DFT results

compound; system; theory; effective coordination of Hf atoms; average length of bonds to Hf [Å]; effective coordination of Zr atoms; average length of bonds to Zr [Å]; effective coordination of O atoms; average length of bonds to O [Å]
polar orthorhombic (Pca21) Hf0.5Zr0.5O2 with N on 3.12% of the anion sites and compensating vacancies on 1.56% of the O sites; (111) film at -2% biaxial strain, one quasi-random Hf16Zr16O61N2 cell; r2SCAN+rVV10; 6.7; 2.120; 6.7; 2.131; 3.4; 2.124